Simulation summary

[r²SCAN] L12 GaFe3, (001) in-plane biaxial strain of -2%: lowest optical phonon at the zone centre (negative if imaginary) = 195.1 cm⁻¹
[r²SCAN] AlInZr6 [#200]: resistivity at 300 K = 68.5 μΩ cm
[PBEsol+D3] AlIn3P2AsSb [P1]: electron effective mass = 0.05 m_e
[PBEsol+D3(BJ)] wurtzite MgTe, (0001) in-plane biaxial strain of +1.5%: energy relative to the unstrained cell = 2.597 meV/atom, mean in-plane stress, positive in tension = 0.862 GPa
[PBEsol+D4] AlGaNAs [#31], using the GaAlNP cell parameters: density of states within about 0.2 eV of the Fermi level = 0.088 states/eV per atom
[PBEsol] TaAlBa2O6 [#123]: computed smallest direct gap = 1.275 eV
[PET-OMat-S (machine-learned potential)] RuZrS [#216]: longitudinal speed of sound in a polycrystal = 5.572 km/s, transverse speed of sound in a polycrystal = 3.006 km/s, elastic Debye temperature = 383.7 K
[HSE06] Ca2AgAuO4 [C2/m]: elastic Debye temperature = 353.6 K